Simulation summary

We ran HSE on a film, in (010) orientation, of Ca2PdAu (about 9 Å thick (on the ordered crystal's own axes), with Pt for the outermost Au) and found that its calculated VBM–CBM gap is 0.0 eV.

When a (010) slab of Ni2Zr3Ge4 (space group C2/m, no. 12) (4.0 Å film) is calculated with GGA-PBEsol, the calculated VBM–CBM gap is 0.0 eV.

We ran GGA-PBEsol on the (100) surface of NbWB (space group Cmcm) (9.7 Å film) and found that its calculated VBM–CBM gap is 0.0 eV.

When a (110) slab of Ti2V2GaS8 (space group Imm2, no. 44) (9.7 Å film) is calculated with r²SCAN, the calculated VBM–CBM gap is 0.0 eV.